DFT results

Task: estimate the r²SCAN result for monoclinic Sn₂HfSiO₈ (space group P2).
Answer: calculated electronic band gap 3.23 eV

Q: What does PW91 give for C15 CaPt2 (space group Fd-3m)?
A: The calculated electronic band gap is 0.00 eV.

Task: estimate the AM05 result for tetragonal Cs₂ClBr (space group P4mm).
Answer: calculated electronic band gap 4.40 eV

Q: What does GGA-PBE give for tetragonal Mn₆CuZnN₂ (space group P4/mmm)?
A: The calculated electronic band gap is 0.00 eV.

Q: What does HSE06@PBE give for 2H-WSe2 (space group P63/mmc)?
A: The calculated electronic band gap is 1.39 eV.
In experiments on it, the band gap is 1.2 eV (2H, bulk, indirect).

Task: estimate the HSE result for an isolated sheet of cadmium(II) selenide.
Answer: calculated electronic band gap 1.21 eV

Q: What does DFT-LDA give for CuAl3 (space group C2/m) (+2.4% uniaxial strain along [100])?
A: The calculated electronic band gap is 0.00 eV.

Q: What does AM05 give for TiMoRu2 (space group P4/mmm) (+2% uniaxial strain along [001])?
A: The calculated electronic band gap is 0.00 eV.